DFT results

| compound | space group | case | method | result | measured |
|---|---|---|---|---|---|
| ruthenium niobium oxide (Ru3Nb4O14) | P4_2/mnm | (103) surface plane | r2SCAN | surface energy γ 1.46 J m-2 | - |
| magnesium telluride | P4/nmm | - | r2SCAN+rVV10 | bulk modulus 18 GPa | - |
| ClF2Ga | P4/ncc | - | optB86b-vdW | volumetric mass density 3.37 g/cm3; energy relative to competing phases 102 meV per atom | - |
| YPd2 intermetallic | Fd-3m | - | r2SCAN | G 45 GPa; Young's modulus 120 GPa | - |
| Be9Zn3As4Te6 | C222 | - | r2SCAN | G 44 GPa; Young's modulus 109 GPa | - |
| AgCuZnGeS4 | I-4 | (110) surface, slab: large | the study of adsorption in HSE06+D4 (starting from r2SCAN's structures) | E_ads of CO (HSE06+D4) -0.79 eV | - |
| magnesium zinc ruthenium fluoride (Mg7Zn4RuF24) | Pmmm | - | r2SCAN | atomic volume 11.2 Å^3/atom | - |
| AlC29NSi29 | Cm | - | r2SCAN | ΔH_f -0.32 eV per atom | - |
| Ba2Ti3O8 | Cmmm | - | HSE06 | calculated direct band gap 3.18 eV; calculated band gap with SOC 2.93 eV | - |
| barium strontium titanium oxide (BaSr2TiO5) | P4/ncc | (100) surface plane | r2SCAN+U | surface energy γ 0.86 J m-2 | - |
| bismuth magnesium telluride (Bi2Mg8Te5) | I-4m2 | - | r2SCAN+rVV10 | atomic volume 32.5 Å^3/atom | - |
| boron arsenide | P4_2/mnm | - | r2SCAN | volumetric mass density 4.92 g/cm3; energy relative to competing phases 154 meV per atom; E_coh per atom 4.50 eV per atom | BAs (zincblende, F-43m): density 5.22 g/cm³ (300 K) |
| Gd2Pt intermetallic | Pnma | - | r2SCAN | volumetric mass density 10.97 g/cm3; energy relative to competing phases 10 meV per atom; E_coh per atom 5.49 eV per atom; Fermi-level density of states 0.85 per eV per atom | - |
| CsGe10La4Ni9Zn | Cc | - | r2SCAN | atomic volume 18.7 Å^3/atom | - |
| strontium thorium ruthenium sulfide (SrTh13RuS13) | P4/mmm | - | r2SCAN+rVV10 | γ (most stable face and termination) 0.63 J m-2; work function of the most stable termination of the lowest-energy surface 1.48 eV | - |
| sodium cobalt arsenide (NaCo2As2) | I4/mmm | - | r2SCAN | G 24 GPa; Young's modulus 64 GPa | - |